Compound  Space group  System  Theory  Result
Cu3Zn5O8  Amm2, No. 38  -  MACE-MPA-0 (machine-learned potential)  Hill shear modulus 25.82 GPa; VRH Young's modulus 72.38 GPa; VRH Poisson's ratio 0.402; longitudinal acoustic velocity (polycrystalline average) 5.348 km s⁻¹; polycrystalline shear wave velocity 2.169 km s⁻¹; Debye characteristic temperature from elastic data 317.6 K
anatase TiO2  I41/amd  -  GFN1-xTB (tight binding)  ΔE relative to Pbca 70.89 meV per atom
NaAgSe  Pmmm, No. 47  under 15 GPa  LDA (VWN)  DOS within ~0.2 eV of EF 0.270 states/eV per atom
MoSe2  -  sheet, +0.75% biaxial strain in its plane  GGA-PBEsol  computed VBM–CBM gap 1.51 eV
GaAlN2  Pmmn, No. 59  -  MACE-MPA-0 (machine-learned potential)  formation energy -0.62 eV/atom
HfMoCN  P3m1, No. 156  (0001) in-plane biaxial strain of -3.6%  r²SCAN  computed VBM–CBM gap 0.00 eV
K2Ag2SeTe  P4mm  +2% biaxial strain in the (001) plane, other dimensions held  HSE06  computed min. direct gap 1.216 eV
Ga2AsSb  Pmn21, No. 31  -  GGA-PBEsol  lowest q = 0 optical phonon frequency ν_opt (minus sign if imaginary) 49.08 cm⁻¹